Within MS0, AuBGeS4 in I-4, tetragonal is found to have a ΔEf of -0.24 eV per atom.